Simulation summary

DFT-HSE06 gives the (100) facet of ordered Cd$_{0.2}$Hg$_{0.4}$Zn$_{0.4}$Te in I$\bar{4}$m2 (4.5 Å thin film) an E$_{vac}$ − E$_{CBM}$ of 3.30 eV.
r²SCAN+rVV10 gives the neutral P vacancy (V$_{P}$) (next to 2 Al and 2 Ga) in Al$_{2}$AsGaP$_{2}$ in Cm (36-atom simulation cell, with respect to the elemental phases) (remark: doubtful: it includes the strain energy of another functional's geometry) a defect formation energy of 4.25 eV.